formula	system	functional	remark	¹⁷O NMR quadrupolar coupling parameter C_Q [MHz]
low-density amorphous structure of InGaZnO4 at 5.24 grams per cubic centimetre	O atom (bonded to 2 Ga and 1 Zn; 2.85 Å from the defect) at an O vacancy holding two H (charge 0; as two H on metals; the missing O was bonded to 2 In and 2 Zn; nearest metals In at 1.9 Å, In at 2.2 Å, Zn at 2.3 Å, Zn at 2.3 Å and Ga at 3.4 Å)	HSE06 on r2SCAN geometries	such values missed their lab check; a learned potential made the glass	4.62